Sc2CoPt3Si4 (scandium cobalt platinum silicide) (space group P-4m2), As_Si (site 3 of 3), 1 in 16 | HSE06 | density of states within about 0.4 eV of the Fermi level 0.319 states/eV per atom
Ba2Pt3ZnSi4 (space group P-4m2), neutral Si interstitial, 30-atom cell | HSE06 | density of states within about 0.4 eV of the Fermi level 0.332 states/eV per atom
Ca4PtAu intermetallic (space group P4/mmm), (101) facet, 8.1 Å film | r²SCAN | surface energy 0.50 J/m2
InGaN2 (indium gallium nitride) (space group Pc), H_i^{0}, 32-atom cell, from the pure elements | GGA-PBEsol | defect formation energy 1.25 eV
Ba4As (barium arsenide) (space group I4/m), Ba_i^{0}, 25-atom cell | SOGGA11 | density of states within about 0.4 eV of the Fermi level 1.054 states/eV per atom
β-InSe, isolated sheet, 2 layers | r2SCAN+D3(BJ) | mean electron mass 0.17 m_e
Mg2B (space group P-3m1) | rSCAN (remark: doubtful: it includes the strain energy of another functional's geometry) | energy of formation -0.07 eV/atom
GaAl2B2As5 (space group R3m) | PET-OMat-S+D3(BJ) (machine-learned potential) (remark: without LO-TO splitting) | top optical phonon 668 cm-1
AuSn4 intermetallic, (010) slab, about 12 Å thick, with In for the outermost Sn | GGA-PBEsol (remark: doubtful) | work function 3.96 eV
MgGaAlO4 (magnesium gallium aluminum oxide) (space group Cm), Zn_Al (6-fold site), 1 in 8 | HSE06 | computed widest gap near the Fermi level 3.892 eV | computed gap between filled and empty levels 1.233 eV | net spin moment of the cell 1 μB | largest spin moment on one atom 0.311 μB
Ir4Co intermetallic (space group I4/m) | GGA-PBEsol | lowest optical phonon at the zone centre (negative if imaginary) 137.5 cm⁻¹
WMo4S4Se6 (space group Cm), isolated sheet, 2 layers | r2SCAN+D3(BJ) (remark: doubtful) | electron affinity 4.38 eV